Q: What does r2SCAN give for Zn on Ta's site in Aurivillius-phase SrBi2Ta2O9 [Cmc21]?
A: The unpaired electrons (charge +2) is 1, the unpaired electrons (charge +1) is 0.0, the unpaired electrons (charge 0) is 1, the unpaired electrons (charge -1) is 0.0 and the unpaired electrons (charge -3) is 0.0.

Q: What does RPBE at r²SCAN's lattice give for the Au(Si)-O(i) complex in silicon-I (charge 0, Cs symmetry, local vibrational mode: the 2nd highest of 2, mostly of atoms other than the defect's O)?
A: The harmonic wavenumber (64-site cell, one k-point) is 571 cm-1.

Task: estimate the HSE06 on r²SCAN geometries result for an O atom (bonded to 1 In, 1 Ga and 1 Zn; 3.14 Å from the defect) at an O vacancy holding one H (charge -1; as H on metal; the missing O was bonded to 2 Ga and 1 Zn; nearest metals Ga at 1.6 Å, Zn at 1.7 Å, Ga at 2.1 Å, Ga at 3.1 Å and Zn at 3.5 Å) in amorphous phase of InGaZnO4 (3 K/ps quench) (remark: such values missed their lab check; a learned potential made the glass; it may ionize in a larger cell; metals trap two of the electrons, and in HSE06 such forms are almost never as stable as charge +1).
Answer: quadrupole coupling C_Q of ¹⁷O -3.46 MHz

Task: estimate the ωB97M-V//r²SCAN+rVV10 result for atomic H adsorbed on α-quartz SiO2(0001) with 9.7 F per nm² (coverage 0.70 per nm²) (remark: not checked against measurements).
Answer: adsorption energy (negative if bound) 0.04 eV and adsorption energy (against half a free H2 molecule) 2.40 eV

Task: estimate the r²SCAN+rVV10//rev-vdW-DF2 result for Cl adatom on Mo(111) (remark: the same calculation in rev-vdW-DF2 missed its lab check).
Answer: adsorption energy (negative if bound) -4.60 eV and formation energy (against HCl(g) and H2(g)) -2.33 eV

Q: What does RPBE on rev-vdW-DF2 geometries give for single Pd atom on S-deficient freestanding monolayer 1H-TaS2, one S atom removed from the top surface (remark: not checked against measurements)?
A: The barrier to pass through the sheet from where it lands (from above) is 2.50 eV and the barrier to pass through the sheet from where it lands (from below) is 2.27 eV.

Q: What does harmonic transition-state theory on optB88-vdW//rev-vdW-DF2 give for H loss from SiH2N(C(CH3)(NCH(CH3)2))(CH(CH3)2)* on Co(0001) to give SiHN(C(CH3)(NCH(CH3)2))(CH(CH3)2)* and H* (remark: the same calculation in rev-vdW-DF2 missed its lab check on barriers; the barrier may be far too high, as the path may not begin at the reactant's lowest pose)?
A: The log10 of the forward rate constant in s⁻¹ (200 °C) is 5.0, the log10 of the forward rate constant in s⁻¹ (300 °C) is 6.3, the log10 of the forward rate constant in s⁻¹ (400 °C) is 7.3 and the log10 of the backward rate constant in s⁻¹ (300 °C, per site at unit coverages) is 4.9.

Q: What does TASK on r²SCAN geometries give for Mo-doped ZnO (P63mc, 2.08% of Zn sites substituted, 8.8×10²⁰ cm⁻³) (periodic array of neutral dopants, at the undoped r2SCAN lattice, no spin-orbit coupling) (remark: not checked against measurements)?
A: The shift of the valence band edge on doping (aligned at the host's cores) is -0.017 eV, the spectral weight kept by the valence band edge is 85 %, the share of the valence band edge on Mo is 0.2 %, the spin splitting of the valence band edge (minority minus majority) is 0.005 eV, the shift of the conduction band edge on doping (aligned at the host's cores) is -0.088 eV and the spectral weight kept by the conduction band edge is 98 %.

Task: estimate the PBEsol on r²SCAN geometries result for dissolved Al in Ti5Si3 [P63/mcm] (rich limits set by the pure elements or spontaneous vacancies, ignoring other compounds) (remark: not checked against measurements).
Answer: equilibrium activation energy of diffusion as an interstitial, from its most stable site (Ti-rich) 3.59 eV and equilibrium activation energy of diffusion as an interstitial, from its most stable site (Si-rich) 3.07 eV

Task: estimate the transition-state theory on optB88-vdW//r²SCAN+rVV10 result for butanethiol adsorbed on non-crystalline Si3N4 with areal densities of 4.3 F and 4.3 NH per square nanometre (1.16 nm² cell, gas at 10 Pa) (remark: not checked against measurements; one patch of a glass that a learned potential made; the slab has a lower form).
Answer: log10 of the equilibrium fractional coverage by the intact molecule, ignoring reactions (250 °C) -5.4

Task: estimate the transition-state theory on HSE06-D3(BJ)//r²SCAN+rVV10 result for the reaction [C4H9O3P]H* + HfCl4 → [C4H9O3P]HfCl3* + HCl at a full inhibitor layer of butylphosphonic acid (bound by BuPO3H2 + OH* → PC4H10O3* + H2O; 3.4 per nm²) on model native oxide of Mo: a-MoO3, 4.1 OH nm⁻² (1.46 nm² cell, gas at 10 Pa) (remark: not checked against measurements; a structure isn't fully relaxed; from a constrained structure, not a true saddle; one patch of a glass that a learned potential made; with estimated vibrations).
Answer: Arrhenius activation energy of the reaction from the adsorbed state (250 °C) 0.36 eV and log10 of the rate constant of the reaction from the adsorbed state in s⁻¹ (250 °C) 9.7

Q: What does ωB97M-V//ωB97X-D3(BJ) give for the gas-phase dissociation IrCl2(NH2)⁺ → IrCl2⁺ + NH2 (remark: not checked against measurements)?
A: The dissociation energy at 0 K is 3.94 eV.